Crystal & Space group & Case & Method & Remark & Result \\
\hline
cubic HoOH & F-43m & - & TASK & - & calculated maximum gap around the Fermi energy 1.708 eV; calculated energy gap between occupied and unoccupied states 1.708 eV \\
rhombohedral IrCoNi2Al4 & R-3m & neutral Ni-on-Ir antisite defect (NiIr), 32-atom supercell, referenced to the pure elements & r2SCAN+rVV10 & - & formation enthalpy 0.64 eV \\
trigonal ZrSnS2Te2 & P3m1 & Sn-site W (WSn) (next to 6 Te), sublattice concentration 1/8 & HSE06 & doubtful: it includes the strain energy of another functional's geometry & energy of substitution 0.91 eV \\
rhombohedral YInSe3 & R3m & 2D sheet, 3-layer & rVV10 & doubtful & electron work function 4.09 eV \\
BaNiRuGe2 & I-4m2 & neutral Ge-on-Ni antisite, 25-atom cell, from the pure elements & HSE06 & doubtful: it includes the strain energy of another functional's geometry & formation enthalpy 1.97 eV \\
Hf2Zr2Al2C5 & Cm & - & TPSS & - & density of states within about 0.4 eV of the Fermi energy 0.315 states/eV per atom \\
monoclinic SrPt2In2 & P21/m & - & HSE06 & doubtful: it includes the strain energy of another functional's geometry & E_form -0.81 eV atom⁻¹ \\
AuCu2 & I4/mmm & (110) surface, 4.3 Å film & N12 & - & electron work function 4.61 eV \\